hexagonal Cu4ScLa (space group P6/mmm), (10-10) surface, film 3.7 angstroms in thickness / r²SCAN / work function φ 4.28 eV
monoclinic PdMnTe4 (space group C2/m), (010) surface, film 6.0 angstroms in thickness / r²SCAN / work function φ 4.73 eV
tetragonal Ir2HfSc (space group P4/mmm), (110) surface, film 8.8 angstroms in thickness / HISS / work function φ 4.37 eV
monoclinic VHfS2Te2 (space group P2/m), two-dimensional (2D) nanosheet, 1L / HSEsol (remark: doubtful: this k-mesh is coarse for a metal) / work function φ 5.62 eV